Computed values

ZrCu4Mg intermetallic (F-43m) by DFT (LDA) => formation energy per atom -0.2 eV atom⁻¹
BiPOS2 (P4/nmm) by DFT (LDA) => formation energy per atom -0.7 eV atom⁻¹
Fe6Si (iron silicide) (R-3m), FM spin arrangement by RPA@PBEsol (remark: doubtful: it includes the strain energy of another functional's geometry) => formation energy per atom -0.1 eV atom⁻¹
Sr2TiPtO6 (I4/m) by hybrid DFT (HSE06) => formation energy per atom -2.5 eV atom⁻¹